First-principles data

CH3O on F/Rh(111) at an F precoverage of 11.9 atoms/nm², 1.01 nm² cell; r2SCAN+rVV10//rev-vdW-DF2 (remark: the same calculation in rev-vdW-DF2 missed its lab check on clean surfaces; the slab's lower magnetic state isn't used); ΔE_form with CH4, H2O and H2 gases as the energy reference: 1.05 eV; ΔΔE_ads vs. clean surface (positive = weaker binding): 0.25 eV
SiHI2(ads) on CoSi2(111) (Si-term., 3.6 CO/nm² preadsorbed), 1.12 nm² cell; rev-vdW-DF2 (remark: this method missed its lab check on clean surfaces); ΔE_form with HI, SiH4 and H2 gases as the energy reference: -2.37 eV
Al(N(CH3)2)Cl fragment adsorbed on the aluminum-terminated (100) surface of NiAl; r2SCAN+rVV10//rev-vdW-DF2 (remark: the same calculation in rev-vdW-DF2 missed its lab check); E_f [Al(s)/CH4(g)/NH3(g)/HCl(g)/H2(g) references]: -1.64 eV
Ti(C6H6)* on Si/Ti-terminated Ti5Si3(0001); r2SCAN+rVV10//rev-vdW-DF2 (remark: the same calculation in rev-vdW-DF2 missed its lab check; run without spin, with rev-vdW-DF2's change with spin added; the program warned about an electronic state); formation energy w.r.t. Ti(s) + CH4(g) + H2(g): 4.79 eV
atomic H on CH3-precovered (8.8 nm⁻²) Al/Ir-terminated IrAl(110), 1.02 nm² cell; r2SCAN+rVV10//rev-vdW-DF2 (remark: the same calculation in rev-vdW-DF2 missed its lab check on clean surfaces); formation energy w.r.t. H2 gas: -0.55 eV; ΔΔE_ads vs. clean surface (positive = weaker binding): 0.18 eV
CH3O* on Ru(10-15) at an EtCp precoverage of 1.8 nm⁻², 1.69 nm² cell; rev-vdW-DF2 (remark: this method missed its lab check on clean surfaces); ΔE_form with CH4, H2O and H2 gases as the energy reference: 0.06 eV
SiH3SiHSiH3(ads) on TaSi2(10-12) (Si-term., 3.9 N(CH3)2/nm² preadsorbed), 1.53 nm² cell; optB88-vdW//rev-vdW-DF2 (remark: the same calculation in rev-vdW-DF2 missed its lab check on clean surfaces; the layer rearranges into a higher form than its reference, and a lower one may exist; an adsorbed state may be short-lived); E_form using SiH4 gas and H2 gas as references: -0.24 eV
interstitial C defect in the near-interface region of a SiO2/4H-SiC(1-100) stack, 5.1 Å into the amorphous SiO2 from interface 2, bonded to 1 O + 1 Si at charge +2, bonded to 1 O + 2 Si at charge -2, Fermi level at the VBM of 4H-SiC, against graphite; HISS (remark: one site in one model; not checked against measurements); E_form(q = +1): 2.52 eV
Ga_Si substitutional defect near the SiO2/Al0.25Ga0.75N interface, polar-face model, 5.8 Å into the amorphous SiO2 from interface 2, the N face, (000-1), of Al0.25Ga0.75N against SiO2, at a site bonded to 4 O, Fermi level at the VBM of Al0.25Ga0.75N, against α-Ga and Si; HSE (remark: one site in one model; includes a wider rearrangement of the stack; a hybrid's energy for a metal is a doubtful reference; not checked against measurements); E_form(q = +1): 4.70 eV
Ti(cyclo[CCHCHCHCH]) adsorbed on Al-terminated γ-TiAl(110) precovered with 15.3 Al per nm², 1.37 nm² cell; optB88-vdW//rev-vdW-DF2 (remark: the same calculation in rev-vdW-DF2 missed its lab check on clean surfaces; the surface itself rearranges; the layer rearranges into a higher form than its reference, and a lower one may exist); formation energy w.r.t. Ti(s) + CH4(g) + H2(g): 3.66 eV; ΔΔE_ads vs. clean surface (positive = weaker binding): -0.92 eV
atomically adsorbed hydrogen on SiCl-covered NbSi2(10-12) (Si-terminated, initial SiCl coverage 3.9/nm²), 1.53 nm² cell; RPBE//rev-vdW-DF2 (remark: the same calculation in rev-vdW-DF2 missed its lab check on clean surfaces); formation energy w.r.t. H2 gas: 0.04 eV; ΔΔE_ads vs. clean surface (positive = weaker binding): 0.36 eV
SiH2Cl* on Ni/Si-terminated NiSi(111) bearing 1.3 pre-adsorbed N,N′-diisopropylacetamidinate (iPr-amd) ligands per nm², 1.54 nm² cell, iPr-amd: N,N'-diisopropylacetamidinate; r2SCAN+rVV10//rev-vdW-DF2 (remark: the same calculation in rev-vdW-DF2 missed its lab check on clean surfaces); ΔE_form with SiH4, HCl and H2 gases as the energy reference: -1.83 eV
a Si vacancy near the interface of Al2O3 on 4H-SiC(0001), 4.0 Å into the 4H-SiC from interface 2, the C face, (000-1), of 4H-SiC against Al2O3, at a site bonded to 4 C, Fermi level at the VBM of 4H-SiC, against Si; HISS (remark: one site in one model; the defect moves or rebonds away from this site; includes a wider rearrangement of the stack; involves a charge that breaks a bond of the interface's own; not checked against measurements); E_form(q = 0): 7.47 eV
substitutional F at the O site in low-density amorphous InGaZnO4 (ρ = 5.53 g/cm³), at an O site originally bonded to Zn at 1.82 Å, Ga at 1.90 Å, In at 2.21 Å, In at 2.49 Å, Fermi level at the conduction band minimum, against ½F2 and ½O2; HSE (remark: a learned potential made the glass; not checked against measurements; one site in one model); E_form, charge state +1: -0.04 eV
hafnium on the aluminum site near the interface of a-HfO2 on a-Al2O3, 0.4 Å into the amorphous Al2O3 from interface 1, at a site bonded to 5 O, Fermi level at the VBM of amorphous HfO2, against hcp Hf and fcc Al; r²SCAN (remark: one site in one model; not converged with the cell's size; not checked against measurements); E_form(q = +1): -2.56 eV; E_form(q = 0): 1.08 eV; E_form(q = -1): 4.83 eV
cyclo-C(CC)CCCHCH adsorbed on the Al/Ru-terminated RuAl(110) surface; rev-vdW-DF2 (remark: this method missed its lab check); E_form using CH4 gas and H2 gas as references: 8.71 eV
Mo_Al near the interface of monolayer MoS2 capped with amorphous Al2O3, 5.0 Å into the amorphous Al2O3 from interface 1, at a site bonded to 4 O, Fermi level at the VBM of monolayer MoS2, against bcc Mo and fcc Al; r2SCAN+rVV10 (remark: one site in one model; includes a wider rearrangement of the stack; not converged with the cell's size; not checked against measurements); E_form(q = +3): 1.85 eV; E_form(q = +1): 2.86 eV
Cu(P(CH3)3)Cp adsorbed on Al-terminated θ-CuAl2(001) precovered with 6.6 CH3 per nm², 1.83 nm² cell; RPBE//rev-vdW-DF2 (remark: the same calculation in rev-vdW-DF2 missed its lab check on clean surfaces); formation energy (against Cu(P(CH3)3)Cp(g)): 0.30 eV
interstitial H near the interface of pseudomorphic Ge on Si(001), 4.1 Å into the Si from interface 1, bonded to 2 Si at charge +1, bonded to 1 Si at charge -1, Fermi level at the VBM of Ge, against H2 molecules; r²SCAN (remark: one site in one model; its depth differs with its charge; not checked against measurements); E_form(q = +1): 1.95 eV
substitutional chlorine impurity (Cl_O) in an amorphous oxide of Ga and Zn in the atomic ratio 1:2, at an O site originally bonded to Ga at 1.85 Å, Zn at 2.01 Å, Zn at 2.01 Å, Zn at 2.10 Å, Fermi level at the conduction band minimum, against ½Cl2 and ½O2; HSE06 (relaxed in HSE06) (remark: a learned potential made the glass; not checked against measurements; one site in one model; may include the glass's own relaxation; the ion has left its site, so it's more like an interstitial near a neutral vacancy); E_form, charge state -1: 2.08 eV
P vacancy near the interface between HfO2 and In-terminated InP(001), 2.0 Å into the InP from interface 2, the lower cation-terminated (001) face of InP against HfO2, at a site bonded to 4 In, Fermi level at the VBM of InP, against black P; HISS (remark: one site in one model; not checked against measurements); E_form(q = +3): 0.34 eV; E_form(q = +2): 1.19 eV; E_form(q = +1): 1.70 eV; E_form(q = -2): 6.66 eV
SiH2CH3 adsorbed on Co/Si-terminated CoSi(100) precovered with 13.7 Si per nm², 1.17 nm² cell; r2SCAN+rVV10//rev-vdW-DF2 (remark: the same calculation in rev-vdW-DF2 missed its lab check on clean surfaces; the slab's lower magnetic state isn't used); ΔE_form with CH4, SiH4 and H2 gases as the energy reference: -0.60 eV; ΔΔE_ads vs. clean surface (positive = weaker binding): 0.65 eV
O interstitial near the amorphous HfO2/amorphous In3GaZn2O8 interface, 5.1 Å into the amorphous HfO2 from interface 1, bonded to 3 Hf + 1 O at charge +2, bonded to 3 Hf at charge -2, Fermi level at the VBM of amorphous In3GaZn2O8, against O2 molecules; HSE (remark: one site in one model; the defect moves or rebonds away from this site; not checked against measurements); E_form(q = +2): 1.31 eV; E_form(q = 0): 0.75 eV; E_form(q = -1): 2.11 eV
H_O (one H in an O vacancy) in amorphous In2O3, modelled in 150-atom cells, mean over 9 sites with 4 In around the site, Fermi level at the conduction band minimum, against ½O2 and ½H2; HSE (remark: a learned potential made the glass; not checked against measurements); E_form, charge state +1: 2.27 eV